crystal, symmetry, system, functional, theoretical band gap [eV]
rhombohedral Ta2V3Mo, "R-3m, No. 166", -, HSE, 0.0
tetragonal Ca3BiBrCl2, "P4/mmm, No. 123", -, r²SCAN, 2.0
monoclinic Sr4PtPd, "C2/m, No. 12", -, HISS, 0.0
trigonal Na2SrS2, "P-3m1, No. 164", same cell size and shape as Na2BaS2, DD-r2SCANH, 4.6
ScZr3Ge2, P-4m2, -, vdW-DF-C09, 0.0
rhombohedral CdAlAsSe, "R3m, No. 160", -, HISS, 2.4
orthorhombic Al2NP, "Pmc21, No. 26", -1.5% [010] uniaxial strain, HSE, 1.5
tetragonal Al3NAs2, "I-4m2, No. 119", -, M06-SX, 1.2